Simulation summary

Within r2SCAN+rVV10, the Cu interstitial in Hg3BeTe4 (P-43m, cubic) is found to have a partial atomic volume of a single added Cu atom of 19.5 Å^3 and a difference in total cell magnetic moment (with minus without one interstitial Cu atom) of 0.00 Bohr magnetons.
The Cu interstitial in perovskite YRuO3 was studied in r²SCAN, where its partial atomic volume of a single added Cu atom equals 9.4 Å^3 and its difference in total cell magnetic moment (with minus without one interstitial Cu atom) equals 1 Bohr magnetons.